A Pt atom (bonded to 9 Pt at 2.69 to 2.84 Å; 2.7 Å from the defect's centre; in the electrode's outer plane) at F on O's site (2.4 Å into the monoclinic HfO2(010) from the electrode's outer plane) in a stack of Pt(111)/m-HfO2(010)/Pt(111) MIM stack was studied in PBEsol ΔSCF on r2SCAN geometries (remark: atoms' shifts narrowly missed their lab check; one small model of the interface), where its Pt 4f core-electron binding energy (CEBE) minus its mean inside the electrode without the defect equals -0.17 eV, its Pt 4f binding energy shift due to initial-state effects, relative to the line averaged over the electrode interior before the defect is introduced equals -0.25 eV and its final-state contribution to the Pt 4f core-level shift relative to the mean line inside the electrode without the defect equals 0.08 eV.